Computed values

Task: estimate the r2SCAN+rVV10 with HSE06 band edges result for O_{I} in platinum triiodide (space group No. 15) (8f position, fractional coordinates 0.14, 0.1, 0.12, with the compound's decomposition products as reservoirs).
Answer: formation energy (EF = Eg/2) 1.81 eV

Q: What does r2SCAN with HSE06 band edges give for S_{O} in monazite-type bismuth phosphate (space group No. 14) (Wyckoff site 4e at 0.18, 0.51, 0.24, growth conditions giving the lowest defect formation energy) (remark: further charges may be stable)?
A: The formation energy (EF = Eg/2) is 1.42 eV.